{"compound": "H adatom on Ru(0001) already carrying 9.8 O atoms/nm²", "system": "1.02 nm² cell", "method": "optB88-vdW//rev-vdW-DF2", "remark": "the same calculation in rev-vdW-DF2 missed its lab check on clean surfaces", "E_f [reference species: H2(g)] [eV]": -0.13, "change in adsorption energy relative to the clean surface (positive = weaker binding) [eV]": 0.42}
{"compound": "gas-phase dissociation PhOMe → OPh + CH3", "system": "parent molecule: anisole", "method": "PBE0-D3(BJ)//ωB97X-D3(BJ)", "remark": "not checked against measurements", "bond cleavage energy at 0 K [eV]": 2.64}
{"compound": "4H-SiC", "space_group": "P63mc", "system": "B on C's site next to interstitial O, in its lowest form at each charge", "method": "HSE06", "remark": "not checked against measurements", "P_min (q = +1, E_F at VBM), lowest principal value of the elastic dipole tensor P_ij (P > 0 for expansion) [eV]": 5.9, "intermediate principal component of the defect elastic dipole in charge state +1, Fermi energy at the valence-band maximum, positive for a defect that expands the host [eV]": 18.2, "maximum eigenvalue of the elastic dipole tensor P_ij for q = +1 and E_F = E_VBM (positive = expansive) [eV]": 29.0}
{"compound": "amorphous InGaZnO4", "system": "In atom (bonded to 5 O; 3.29 Å from the defect) at an O vacancy holding one H (charge -1; as H on metal; the missing O was bonded to 1 In, 1 Ga and 1 Zn; nearest metals In at 1.8 Å, Zn at 1.9 Å, Ga at 2.1 Å, In at 2.7 Å and In at 3.5 Å)", "method": "HSE06 on r2SCAN geometries", "remark": "such values missed their lab check, which had only other elements; a learned potential made the glass; it may ionize in a larger cell; metals trap two of the electrons, and in HSE06 such forms are almost never as stable as charge +1", "C_Q(¹¹⁵In) [MHz]": -184}
{"compound": "the hcp Ru(0001) / about 10 Å of melt-quenched Ti3SiN4 / hcp Ru(0001) junction", "system": "the lowest in energy of 3 small samples, listed from the bottom up, close-packed rows parallel", "method": "RPBE", "remark": "the same calculation in r2SCAN missed its lab check; a learned potential made the glass", "rigid W_sep at the weakest rigid cut [J/m2]": 3.01, "W_sep (relaxed) at the weakest rigid cut [J/m2]": 2.11, "rigid work of separation between the lower Ru and the Ti3SiN4 [J/m2]": 3.01, "unrelaxed separation work between the Ti3SiN4 and the overlying Ru [J/m2]": 3.41}
{"compound": "bare p(2×2)-reconstructed Si0.5Ge0.5(100) surface with buckled dimers", "system": "one impact of a neutral 25 eV Ar atom, incident along the normal, on a line that passes 0.68 Å from Ge 4.4 Å below the top and 1.25 Å from Si 5.8 Å below the top, slab at 0 K, depths below the host's highest atom, negative above it", "method": "r2SCAN molecular dynamics", "remark": "one trajectory, not a mean", "shortest projectile–atom distance in the 1.2 fs snapshot [Å]": 3.80, "shortest projectile–atom distance in the 7.1 fs snapshot [Å]": 3.30, "shortest projectile–atom distance in the 13 fs snapshot [Å]": 2.86, "shortest projectile–atom distance in the 19 fs snapshot [Å]": 2.52, "shortest projectile–atom distance in the 25.1 fs snapshot [Å]": 2.35, "shortest projectile–atom distance in the 31.5 fs snapshot [Å]": 2.41}
{"compound": "surface-hydroxylated m-HfO2(-111) (2.3 OH_t and 2.3 OH_br per nm²)", "system": "surface Hf atom (bonded to 6 O, and to Cl of the adsorbate; 1.6 Å below the adsorbate-free surface's top heavy atom; one of 2 alike) beside reacted SOCl2 (split into ClOS (on Hf and O) and Cl (on Hf)), coverage 0.76 per nm²", "method": "r2SCAN ΔSCF on r2SCAN+rVV10 geometries", "remark": "its lab check passed, but had no case like this; other products may be lower; less sure for a transition metal in a compound", "binding energy offset of the hafnium 4f7/2 photoemission peak from the substrate's own peak [eV]": 0.19, "Hf 4f7/2 core-level shift excluding final-state screening, relative to the same line of the substrate [eV]": 0.11, "final-state term of ΔE_B(Hf 4f7/2) relative to the substrate peak [eV]": 0.08}
{"compound": "alpha-gallium mononitride", "system": "Cd_Ga-Si_Ga, net spin 1 μB at charge +1 and 0 μB at charge 0", "method": "r2SCAN + one-dimensional multiphonon theory with HSE06 coupling", "remark": "one charge would lose its carrier to a band; depends on the cell's size; such values missed their lab check badly, and real capture can be far faster", "hole capture cross section by direct multiphonon emission at room temperature for the defect in charge state 0 [cm²]": 5.2e-19}
{"compound": "α-cristobalite SiO2(101) with 4.9 single silanols per nm²", "system": "reaction O-SiMe3* + SiH(NMe2)3 → O-SiH(NMe2)2* + SiMe3(NMe2) (inhibitor's displacement; following O-H* + SiMe3(NMe2) → O-SiMe3* + HNMe2; the grafted Si is bonded to one O of the surface), 1.63 nm² cell", "method": "r2SCAN+rVV10", "Bader charge on the reacting O atom in the transition state [e]": -1.65, "Bader charge on the reacting N atom in the transition state [e]": -1.56}
{"compound": "Si(100)-(2×1):H with one H on each dimer atom", "system": "etch step (*Si)2(*SiH)Si(OH) + HF(g) → (*Si)2SiF(OH) + *SiH2 (HF breaking the Si-Si dimer bond), 1.18 nm² cell", "method": "HSE06-D3(BJ)//r2SCAN+rVV10", "remark": "not checked against measurements", "energy of adsorption before the reaction step (negative if bound) [eV]": -0.48, "reaction energy referenced to the separated reactants [eV]": -1.39}
{"compound": "alpha-aluminum(III) oxide", "system": "Cl_O-N_O, charge 0, atom: Al with 4 O at 1.78 to 2.10 Å, 1 N at 1.90 Å and 1 Cl at 2.28 Å, 1.9 Å from the defect", "method": "r2SCAN", "ground-state q_Bader(Al) [e]": 2.48, "Δq_Bader(Al) relative to the pristine bulk [e]": -0.03}
{"compound": "Si-rich hydrogenated amorphous silicon nitride (a-SiN:H, 13 at.% H, Si52N56H16 supercell)", "system": "reaction Si-H + HF → Si-F + H2 of one molecule with one Si-H bond, at one 1.47 Å bond picked as typical, with the attacked Si bonded to 1 H and 3 N, and the leaving H to 1 Si", "method": "transition-state theory on r2SCAN+rVV10", "remark": "not checked against measurements; the glass is a bond-switching model; no tunnelling or back reaction", "log10 of the pre-exponential factor in s⁻¹ at 25 °C, including the zero-point contribution": 14.2, "log10 rate coefficient (s⁻¹, molecule already at the bond, 400 °C)": 6.7, "reaction rate per bond at 400 °C in equilibrium with a gas reservoir at 1 bar (log10 of the value in s⁻¹)": -2.0, "log10 of the pre-exponential factor in s⁻¹ at 400 °C, including the zero-point contribution": 13.4, "log10 rate coefficient (s⁻¹, molecule already at the bond, 900 °C)": 9.3, "reaction rate per bond at 900 °C in equilibrium with a gas reservoir at 1 bar (log10 of the value in s⁻¹)": 1.3}